When an O atom (bonded to 2 In and 2 Zn; 2.59 Å from the defect) at an O vacancy with one H 3.4 Å away (charge -1; as H on metal; the missing O was bonded to 4 Zn; the metals nearest to the vacant site are In at 1.8 Å, Zn at 1.9 Å, Zn at 1.9 Å, Zn at 2.7 Å and Zn at 3.1 Å) in amorphous indium zinc oxide with an atomic In:Zn ratio of 1:3 is calculated with r2SCAN meta-GGA (remark: such values missed their lab check; a learned potential made the glass; it may ionize in a larger cell; metals trap two of the electrons, and in HSE06 such forms are almost never as stable as charge +1; the sign means little, as η is near 1), the oxygen-17 quadrupolar coupling C_Q is -2.78 MHz and the asymmetry parameter of the nuclear quadrupole interaction is 0.90.